Simulation summary

Calculations on monoclinic As$_{4}$HfTiW$_{2}$ (space group No. 8) with LAK yield a mean density of states in a window of roughly ±0.4 eV centred on E$_{F}$ of 0.373 states/eV per atom. Calculations on a P substitutional on Si (site 5 of 5) in monoclinic CSi$_{5}$Sn$_{6}$ (space group No. 8) (1 in every 15 substituted) with r²SCAN+SOC yield a mean density of states in a window of roughly ±0.4 eV centred on E$_{F}$ of 0.152 states/eV per atom.